Calculated properties

orthorhombic ZrTaNbMoS8 (space group Pmm2)
functional: r2SCAN+D3(BJ)
remark: doubtful: two programs disagree under rVV10
net magnetization: 0.08 μ_B/atom

monoclinic CrSeI (space group P21/m)
functional: DFT (r2SCAN)
net magnetization: 1.00 μ_B/atom

orthorhombic U4SbPN4 (space group Cmmm)
functional: DFT (PBEsol)
net magnetization: 0.60 μ_B/atom

tetragonal MnRh2Sb
functional: DFT (PBEsol)
net magnetization: 1.04 μ_B/atom